r2SCAN+D3(BJ) gives Al substituting for In in Bi2Te3-type In2Te3 (R-3m) (1 in 14) a N(E) within ~0.4 eV of EF of 0.296 states/eV per atom.
HSE gives nitrogen-site oxygen (O_N) (site 6 of 6) in Hf4Zr3CN6 (#8) (substituted fraction x = 1/18) a N(E) within ~0.4 eV of EF of 0.262 states/eV per atom.